| Crystal | Space group | System | Functional | Remark | Result |
|---|---|---|---|---|---|
| TaN (tantalum nitride) | Fm-3m | (111) cleavage, fracture surfaces ending in Ta and N layers respectively, originally 1.27 Å apart | r²SCAN | in r2SCAN the structure is unstable, or nearly so, even before it's strained | traction (at a rigid opening of 0.15 Å) 19.2 GPa; traction (at a rigid opening of 0.3 Å) 32.1 GPa; traction (at a rigid opening of 0.45 Å) 39.8 GPa; traction (at a rigid opening of 0.6 Å) 42.6 GPa; traction (at a rigid opening of 0.8 Å) 40.3 GPa; traction (at a rigid opening of 1.05 Å) 32.4 GPa |
| Cu (copper) | Fm-3m | brittle cleavage along a (100) sheet of Ge solutes occupying Cu lattice sites, 3.92 Ge atoms/nm² (1 per 4 primitive surface cells), charge-neutral supercell, cleaved between atomic layers 1.79 Å apart | r²SCAN | - | traction (at a rigid opening of 0.25 Å) 16.6 GPa; traction (at a rigid opening of 0.45 Å) 20.5 GPa; traction (at a rigid opening of 0.53 Å) 20.8 GPa; traction (at a rigid opening of 0.65 Å) 20.3 GPa; traction (at a rigid opening of 0.9 Å) 17.6 GPa; traction (at a rigid opening of 1.4 Å) 10.6 GPa |
| Pt3Ti | Pm-3m | cleavage on the (100) plane, L12 structure, cut between atomic planes 1.96 Å apart, with Pt and Ti outermost on one side and Pt on the other | r²SCAN | - | traction (at a rigid opening of 1.4 Å) 17.5 GPa; traction (at a rigid opening of 1.9 Å) 8.78 GPa; traction (at a rigid opening of 2.6 Å) 3.12 GPa; traction (at a rigid opening of 3.6 Å) 0.67 GPa |
| Mo | Im-3m | cleavage through a sheet of Y on Mo sites in the (100) plane, 2.52 Y per nm² or 1 per 4 primitive cells of the plane, neutral cell, cut between atomic planes 1.58 Å apart | r²SCAN | r2SCAN probably overstates the clean faces' magnetism | traction (at a rigid opening of 0.25 Å) 26.1 GPa; traction (at a rigid opening of 0.45 Å) 34.1 GPa; traction (at a rigid opening of 0.65 Å) 35.8 GPa; traction (at a rigid opening of 0.9 Å) 33.2 GPa; traction (at a rigid opening of 1.4 Å) 23.3 GPa; traction (at a rigid opening of 2.2 Å) 11.4 GPa |
| Ru (ruthenium) | P63/mmc | brittle cleavage along a (0001) sheet of Cu solutes occupying Ru lattice sites, 7.9 Cu atoms/nm² (1 per 2 primitive surface cells), charge-neutral supercell, cleaved between atomic layers 2.13 Å apart | r²SCAN | r2SCAN probably overstates the clean faces' magnetism | traction (at a rigid opening of 2.2 Å) 6.09 GPa |
| CoSi2 (cobalt disilicide) | Fm-3m | brittle cleavage along a (111) sheet of As solutes occupying Si lattice sites, fluorite (C1) structure, 2.05 As atoms/nm², i.e. 1 per 4 primitive cells of the cleavage plane, no net charge in the cell, fracture between atomic planes separated by 1.53 Å, both surfaces terminated by Si | r²SCAN | - | traction (at a rigid opening of 0.25 Å) 24.9 GPa; traction (at a rigid opening of 0.4 Å) 27.4 GPa; traction (at a rigid opening of 0.45 Å) 27.4 GPa; traction (at a rigid opening of 0.65 Å) 24.8 GPa; traction (at a rigid opening of 0.9 Å) 19.2 GPa; traction (at a rigid opening of 1.4 Å) 6.74 GPa |
| AlAs (aluminum arsenide) | F-43m | (111) cleavage, fracture surfaces ending in Al and As layers respectively, originally 2.46 Å apart | r²SCAN | - | traction (at a rigid opening of 1.05 Å) 16.6 GPa; traction (at a rigid opening of 1.4 Å) 13.5 GPa; traction (at a rigid opening of 1.9 Å) 6.92 GPa; traction (at a rigid opening of 2.6 Å) 2.83 GPa; traction (at a rigid opening of 3.6 Å) 0.56 GPa |
| SnO2 (tin dioxide) | P42/mnm | (100) cleavage, rutile structure, cleaved between atomic layers 0.53 Å apart, both surfaces O-terminated | r²SCAN | - | traction (at a rigid opening of 1.05 Å) 17.9 GPa; traction (at a rigid opening of 1.4 Å) 11.1 GPa; traction (at a rigid opening of 1.9 Å) 5.25 GPa; traction (at a rigid opening of 2.6 Å) 1.95 GPa; traction (at a rigid opening of 3.6 Å) 0.49 GPa |